Computed values

AlInMg$_5$ in #123 by r2SCAN meta-GGA -> interband ε2 (3 eV) 7.1, interband ε2 (5 eV) 1.1
Al$_4$HfSc$_3$ in #51 by r2SCAN meta-GGA -> electrons per atom (filled shells, Sc 3d) 1.9, band centre from the Fermi level (filled shells, Sc 3d) -1.76 eV, electrons per atom (filled shells, Hf 5d) 3.3, band centre from the Fermi level (filled shells, Hf 5d) -1.96 eV, electrons per atom (filled shells, Al 3p) 2.4, band centre from the Fermi level (filled shells, Al 3p) -2.78 eV
Zn$_{11}$CuSr in #12 by r2SCAN meta-GGA -> width of hyperbolic range 0.00 eV, mean interband ε2 from 800 to 2500 nm 54
ScPrSi in #139 by r2SCAN meta-GGA -> interband ε2 (3 eV) 11, interband ε2 (5 eV) 9.3
AgIrCa$_2$ in #123 by r2SCAN meta-GGA -> mean Bader basin volume (Ca) 13.4 Å³, mean Bader basin volume (Ir) 30.4 Å³, mean Bader basin volume (Ag) 30.9 Å³
Ca3Pd8Ag in R3m by r2SCAN meta-GGA -> mean Bader basin volume (Ca) 13.2 Å³, mean Bader basin volume (Pd) 19.9 Å³, mean Bader basin volume (Ag) 20.1 Å³
SrCaCrP$_2$O$_8$ in #2 by r2SCAN+U shifted to the HSE06 gap -> onset of direct absorption at 1 per μm 4.97 eV, theoretical onset above band gap 0.03 eV, onset of direct absorption at 10 per μm 5.86 eV, direct absorption at 589 nm 0.00 per μm, efficiency of an ideal solar cell 0.5 μm thick by direct absorption 0.0 %
Y$_3$Se$_2$S in #164 by r2SCAN meta-GGA -> colour CIELAB (L*) 83, colour CIELAB (a*) 1, colour CIELAB (b*) 40, colour CIELAB (C*) 40
thiospinel Cr$_2$MgS$_4$ by r2SCAN meta-GGA -> other spins edge below the valence band top 0.21 eV, other spins edge above the conduction band bottom 0.19 eV
ScIr4Ga3 in P4/mmm by r2SCAN meta-GGA -> bulk modulus 224 GPa
Ir$_4$La$_3$Ge$_4$ in #71 by r2SCAN meta-GGA -> volume 21 Å³/atom
TeS$_2$O$_8$ in #12 by r2SCAN+rVV10 -> bulk modulus 26 GPa
Cu$_5$Pd$_2$Si in #55 by r2SCAN meta-GGA -> reflectance (450 nm) 54 %, reflectance (550 nm) 59 %, reflectance (633 nm) 66 %, reflectance (650 nm) 67 %
CuGdOTe in #129 by r2SCAN meta-GGA -> net magnetic moment 0.0 μB/atom
Zn$_3$B$_7$O$_{13}$F boracite by r2SCAN meta-GGA -> bulk over shear modulus 1.61, longitudinal sound speed 8.57 km/s, transverse sound speed 5.00 km/s, mean sound speed 5.54 km/s, Debye temperature 791 K, minimum lattice thermal conductivity 2.4 W/(m K)
La2Ir4Ge3Sb in P-4m2 by r2SCAN meta-GGA -> nearest neighbours (Ir–Ge) 2.46 Å, nearest neighbours (Ir–Sb) 2.57 Å, nearest neighbours (La–Ir) 3.30 Å